Computed values

We ran HSE on the (101) surface of Fe5CoNi4 (No. 83) (8.9-Å-thick slab) and found that its net moment is 2.1 μB per atom.
When the (001) surface of Fe2Pt (No. 141) (11.3-Å-thick slab) is calculated with EV93, the net moment is 2.0 μB per atom.
We ran GGA-PBEsol on Mn2Pd12BiSb (No. 139) and found that its net moment is 0.6 μB per atom.
We ran r²SCAN on W3Fe4Ga (Pmmm) and found that its net moment is 1.0 μB per atom.
We ran GGA-PBEsol on V2FeS4 (No. 12) and found that its net moment is 0.1 μB per atom.
When RhNi4 (No. 139) is calculated with HSE12s (remark: doubtful: the run may have ended in a false, metastable or unconverged electronic or spin state), the net moment is 0.9 μB per atom.
We ran r²SCAN on Sr4Ir2CoPt (No. 6) and found that its net moment is 0.3 μB per atom.
We ran r²SCAN on FeNi2B2 (No. 12) and found that its net moment is 0.5 μB per atom.
When the (110) surface of TiCo2Sn (No. 123) (8.7-Å-thick slab) is calculated with v2-sregTM (remark: doubtful), the net moment is 0.3 μB per atom.
We ran GGA-PBEsol on the (11-20) surface of TlMnAsI6 (No. 149) (7.3-Å-thick slab) and found that its net moment is 0.6 μB per atom.
When DyAgTe2 (No. 113) is calculated with GGA-PBEsol, the net moment is 1.2 μB per atom.
We ran r²SCAN on L12 MnNi3 (No. 221) and found that its net moment is 1.4 μB per atom. In the lab, it shows a saturation moment per atom of 1.1 μB (Cu3Au(L1_2) type, ordered, extrapolated to 0 K, highest reported value).
We ran HSE on the (11-20) surface of Ti2Cr2CN3 (No. 166) (5.9-Å-thick slab) and found that its net moment is 0.6 μB per atom.
When Ni3In (P63/mmc) is calculated with HSE12s, the net moment is 0.6 μB per atom.
We ran HSE on the (11-20) surface of BaIrSbO6 (P312) (10.6 Å film) and found that its net moment is 0.1 μB per atom.
When the (010) surface of KSr2RuO5 (No. 71) (6.1-Å-thick slab) is calculated with HSE (remark: not the ground state), the net moment is 0.3 μB per atom.
We ran GGA-PBEsol on the (110) surface of Mn5Fe2 (C2/c) (7.9 Å film) (remark: doubtful) and found that its net moment is 0.2 μB per atom.
We ran MGGAC on DyRh2Si2 (No. 139) and found that its net moment is 1.0 μB per atom.
We ran r²SCAN on a (110) film of VNi5 (about 9 Å thick ({311} on the underlying cubic axes), with Co for the outermost Ni) (remark: doubtful) and found that its net moment is 0.3 μB per atom.
We ran PBEsol+SOC on the (001) surface of rock-salt neptunium monosulfide (5.4-Å-thick slab) and found that its net moment is 1.8 μB per atom.
We ran N12 on the (11-20) surface of SmCuO2 (R-3m) (3.6 Å film) and found that its net moment is 1.2 μB per atom.
We ran HISS on the (11-20) surface of KGdS2 (No. 166) (6.1-Å-thick slab) and found that its net moment is 1.8 μB per atom.
We ran GGA-PBEsol on the (110) surface of CoCu3Al (No. 107) (7.5-Å-thick slab) and found that its net moment is 0.3 μB per atom.
When K2FeNiCl6 (No. 5) is calculated with HSE, the net moment is 0.6 μB per atom.
When a (110) thin film of MnFe3PtPd (slab thickness of about 8 Å, indexed in the ordered cell, Mn atoms nearest the surface replaced with Ti) is calculated with r²SCAN (remark: doubtful), the net moment is 1.8 μB per atom.
When the (110) surface of TiVCoAl (No. 216) (10.5-Å-thick slab) is calculated with DFT-LDA, the net moment is 0.6 μB per atom.
We ran HSE on CeTeCl (No. 129) and found that its net moment is 0.3 μB per atom.
We ran GGA-PBEsol on the (100) surface of Hf2CrSi2 (No. 127) (6.4-Å-thick slab) and found that its net moment is 0.5 μB per atom.
When the (110) surface of Ni2MnIn (No. 225) (4.2-Å-thick slab) is calculated with AM05, the net moment is 1.1 μB per atom.
When LiVSi2O6 pyroxene is calculated with HSE, the net moment is 0.2 μB per atom.
When an atomically thin sheet of chromium trichloride is calculated with SOGGA, the net moment is 0.8 μB per atom.
We ran GGA-PBEsol on Mg4MnSTe4 (No. 82) and found that its net moment is 0.5 μB per atom.